According to r2SCAN, a pair of substitutional molybdenum (replacing copper) and interstitial boron atoms in copper (Fm-3m, cubic) (108-site supercell, pair separation 2.29 Å, 3 common host neighbors, B coordinated by 6 Cu) has a minimum B-Cu distance of 1.93 angstrom.